Simulation summary

Formula & Symmetry & System & Functional & Result \\
\hline
OsTe2 & Pa-3 & temperature: 600, bands: hse06, doping: 21 & Boltzmann transport at a constant relaxation time (r²SCAN's bands fitted to HSE06's, without spin-orbit coupling) & maximum n-type power factor at 600 K (τ = 10 fs) 5.1 μW/(cm K²); maximum n-type power factor along the best axis at 600 K (τ = 10 fs) 5.1 μW/(cm K²); peak σS² along the most favorable axis relative to σS² along the least favorable axis at equal n-type doping (600 K) 1.0; thermopower at 600 K for hole doping of 10²¹ cm⁻³ within the constant scattering time approximation 208 μV K⁻¹; inertial (conductivity) effective mass at 10²¹ holes/cm³ and 600 K 2.19 m_0; N$_v$*K* (p = 10²¹ cm⁻³, T = 600 K) 3.6 \\
SiTe & Cmc2$_1$, #36 & - & r²SCAN+D4 & theoretical density 4.46 g cm⁻³; energy above the convex hull of competing phases 63 meV per atom \\